Within WC, a LaIn3Bi2(001) slab (C2/c) (4.6 Å thin film) is found to have an ionization potential (IP) of 4.04 eV.
A 2D slab of stannic sulfide (R-3m) (2 monolayers) was studied in HSE12s, where its ionization potential (IP) equals 7.47 eV. Experimentally, SnS2 (P-3m1) has an ionisation energy of 6.54 eV.
Within LDA, a MoInO4(001) slab (P2_1/c) (7.3 Å thin film) is found to have an ionization potential (IP) of 6.57 eV.
a CaP4(010) slab (P2_1/c) (7.7 Å thin film) was studied in BLYP, where its ionization potential (IP) equals 4.15 eV.
a NaSnF2Br(001) slab (P2_1/m) (7.7 Å thin film) was studied in LDA, where its ionization potential (IP) equals 5.91 eV.
Within r²SCAN+D3(BJ), a LaAgF4(101) slab (P4/mmm) (9.9 Å thin film) is found to have an ionization potential (IP) of 6.16 eV.
Within HSE, the (100) surface of AgGa2AsSe2 (I-4m2) (8.0 Å film) is found to have an ionization potential (IP) of 4.79 eV.
Within GGA-PBEsol, a (111) film of Cs2ThI6 (about 14 Å thick (on the ordered crystal's own axes)) is found to have an ionization potential (IP) of 5.86 eV.
Within GGA-PBEsol, a Ge2Si5(001) slab (C2/m) (17.6 Å layer with hydrogen surface passivation) is found to have an ionization potential (IP) of 4.43 eV.
a Pb3SnS4(10-10) slab (R-3m) (4.8 Å thin film) was studied in LDA, where its ionization potential (IP) equals 5.06 eV.
Within GGA-PBEsol, a K4H3F(100) slab (I4/mmm) (5.5 Å thin film) is found to have an ionization potential (IP) of 3.72 eV.
Within r²SCAN, a Ba2HgO2Br2(010) slab (C2/m) (8.5 Å thin film) is found to have an ionization potential (IP) of 5.36 eV.
A 2D slab of Ge2PtSe2Te2 (C2/m) (layer number N = 1) was studied in LDA, where its ionization potential (IP) equals 5.64 eV.
a Sr2OTe(010) slab (Cmcm) (14.6 Å thin film) was studied in r²SCAN, where its ionization potential (IP) equals 2.51 eV.
Within GGA-PBEsol, a FrLuS2(11-20) slab (R-3m) (7.9 Å thin film) is found to have an ionization potential (IP) of 4.19 eV.
a Cd4HgS4Te(100) slab (Imm2) (6.4 Å thin film) was studied in HSE, where its ionization potential (IP) equals 5.58 eV.
Within LDA, a 2D slab of Mo2S2SeTe (Pm) (layer number N = 1) (remark: doubtful) is found to have an ionization potential (IP) of 5.38 eV.
Within TASK, a Ca2BeN2(100) slab (I4/mmm) (7.0 Å thin film) is found to have an ionization potential (IP) of 1.10 eV.
The (100) surface of Ga2Al5N7 (C2/m) (9.1 Å film) was studied in GGA-PBEsol (remark: doubtful: the cells may differ in a second way, such as a distortion that only some of them made, so their differences needn't come from the stated change), where its ionization potential (IP) equals 4.99 eV.
Within r²SCAN, a lead monoselenide(11-20) slab (P6_3/mmc) (8.4 Å thin film) is found to have an ionization potential (IP) of 4.67 eV.
The (11-20) surface of NaBC (P63/mmc) (7.0 Å film) was studied in optB88-vdW, where its ionization potential (IP) equals 2.87 eV.
Within HSE, a slab cut parallel to the (100) plane of InAl2P2As (thickness t ≈ 8 Å (ordered-cell indices), Sb substitution at the outermost As sites) is found to have an ionization potential (IP) of 5.27 eV.
Within LDA, an AlGeO3(11-20) slab (P-31m) (4.8 Å thin film) is found to have an ionization potential (IP) of 7.63 eV.
Within rMS-RPBEl, the (100) surface of Cs2PdTe2 (Immm) (8.1 Å film) is found to have an ionization potential (IP) of 2.42 eV.